Relaxed structures from a DFT study of the reaction Ir(C2H4)2(acac)* → Ir(C2H4)(acac)* + C2H4* on Ir(111) precovered with 5.6 NH per nm²

They can include metastable forms and reference structures, such as a clean host or a free molecule. Learned potentials proposed many of the starting structures, and made any amorphous part.

A slab (H9Ir150N9), relaxed in rev-vdW-DF2 with the first 100 atoms held:
168
Lattice="13.643 0 0 -6.8215 11.8152 0 0 0 30" pbc="T T F"
Ir 1.364 0.788 6
Ir 4.093 0.788 6
Ir 6.821 0.788 6
Ir 9.55 0.788 6
Ir 12.279 0.788 6
Ir 0 3.151 6
Ir 2.729 3.151 6
Ir 5.457 3.151 6
Ir 8.186 3.151 6
Ir 10.914 3.151 6
Ir -1.364 5.514 6
Ir 1.364 5.514 6
Ir 4.093 5.514 6
Ir 6.822 5.514 6
Ir 9.55 5.514 6
Ir -2.729 7.877 6
Ir 0 7.877 6
Ir 2.729 7.877 6
Ir 5.457 7.877 6
Ir 8.186 7.877 6
Ir -4.093 10.24 6
Ir -1.364 10.24 6
Ir 1.364 10.24 6
Ir 4.093 10.24 6
Ir 6.822 10.24 6
Ir 0 0 8.228
Ir 2.729 0 8.228
Ir 5.457 0 8.228
Ir 8.186 0 8.228
Ir 10.914 0 8.228
Ir -1.364 2.363 8.228
Ir 1.364 2.363 8.228
Ir 4.093 2.363 8.228
Ir 6.822 2.363 8.228
Ir 9.55 2.363 8.228
Ir -2.729 4.726 8.228
Ir 0 4.726 8.228
Ir 2.729 4.726 8.228
Ir 5.457 4.726 8.228
Ir 8.186 4.726 8.228
Ir -4.093 7.089 8.228
Ir -1.364 7.089 8.228
Ir 1.364 7.089 8.228
Ir 4.093 7.089 8.228
Ir 6.821 7.089 8.228
Ir -5.457 9.452 8.228
Ir -2.729 9.452 8.228
Ir 0 9.452 8.228
Ir 2.729 9.452 8.228
Ir 5.457 9.452 8.228
Ir 0 1.575 10.456
Ir 2.729 1.575 10.456
Ir 5.457 1.575 10.456
Ir 8.186 1.575 10.456
Ir 10.914 1.575 10.456
Ir -1.364 3.938 10.456
Ir 1.364 3.938 10.456
Ir 4.093 3.938 10.456
Ir 6.822 3.938 10.456
Ir 9.55 3.938 10.456
Ir -2.729 6.301 10.456
Ir 0 6.301 10.456
Ir 2.729 6.301 10.456
Ir 5.457 6.301 10.456
Ir 8.186 6.301 10.456
Ir -4.093 8.665 10.456
Ir -1.364 8.665 10.456
Ir 1.364 8.665 10.456
Ir 4.093 8.665 10.456
Ir 6.821 8.665 10.456
Ir -5.457 11.027 10.456
Ir -2.729 11.027 10.456
Ir 0 11.027 10.456
Ir 2.729 11.027 10.456
Ir 5.457 11.027 10.456
Ir 1.364 0.788 12.684
Ir 4.093 0.788 12.684
Ir 6.821 0.788 12.684
Ir 9.55 0.788 12.684
Ir 12.279 0.788 12.684
Ir 0 3.151 12.684
Ir 2.729 3.151 12.684
Ir 5.457 3.151 12.684
Ir 8.186 3.151 12.684
Ir 10.914 3.151 12.684
Ir -1.364 5.514 12.684
Ir 1.364 5.514 12.684
Ir 4.093 5.514 12.684
Ir 6.822 5.514 12.684
Ir 9.55 5.514 12.684
Ir -2.729 7.877 12.684
Ir 0 7.877 12.684
Ir 2.729 7.877 12.684
Ir 5.457 7.877 12.684
Ir 8.186 7.877 12.684
Ir -4.093 10.24 12.684
Ir -1.364 10.24 12.684
Ir 1.364 10.24 12.684
Ir 4.093 10.24 12.684
Ir 6.822 10.24 12.684
Ir -0.001 0.007 14.915
Ir 2.72 0.002 14.88
Ir 5.441 0.005 14.921
Ir 8.181 -0.001 14.875
Ir 10.91 0 14.943
Ir 1.371 2.358 14.91
Ir 4.094 2.366 14.923
Ir 6.825 2.363 14.919
Ir 9.555 2.365 14.917
Ir 12.27 2.361 14.865
Ir 0.002 4.72 14.898
Ir 2.742 4.725 14.902
Ir 5.469 4.722 14.908
Ir 8.178 4.73 14.888
Ir 10.918 4.714 14.909
Ir -1.361 7.091 14.876
Ir 1.373 7.092 14.899
Ir 4.096 7.092 14.884
Ir 9.538 7.09 14.899
Ir 5.462 9.446 14.9
Ir -5.456 9.459 14.9
Ir -2.741 9.463 14.919
Ir 0 9.456 14.883
Ir 2.727 9.47 14.918
Ir 6.829 7.093 14.95
Ir 5.509 1.532 17.127
Ir 8.205 1.534 17.123
Ir -0.007 1.631 17.109
Ir 2.697 1.586 17.132
Ir 1.376 3.932 17.063
Ir 9.558 3.988 17.09
Ir -2.629 6.29 17.07
Ir 0.022 6.312 17.061
Ir 5.413 6.342 17.146
Ir -1.403 8.635 17.067
Ir 4.084 8.661 17.076
Ir -2.698 10.997 17.134
Ir 5.464 10.998 17.103
Ir 10.945 1.588 17.219
Ir 6.857 3.916 17.234
Ir -1.357 4.001 17.166
Ir 2.674 6.331 17.152
Ir 8.167 6.273 17.222
Ir -4.025 8.625 17.168
Ir 1.348 8.599 17.153
Ir -0.07 11.015 17.174
Ir -5.451 11.057 17.23
Ir 4.038 3.918 17.272
Ir 6.778 8.634 17.3
Ir 2.77 10.974 17.288
N 2.826 0.033 18.419
N 9.535 0.825 18.45
N -1.29 2.433 18.431
N 5.464 3.059 18.436
N 4.039 5.598 18.43
N 8.272 7.87 18.44
N 1.272 10.16 18.406
N 8.269 4.683 18.474
N 6.762 10.295 18.464
H 2.859 0.037 19.443
H 1.25 10.137 19.429
H 9.529 0.848 19.475
H -1.264 2.449 19.455
H 5.473 3.053 19.461
H 8.286 4.692 19.5
H 4.019 5.609 19.454
H 8.279 7.857 19.466
H 6.75 10.317 19.489
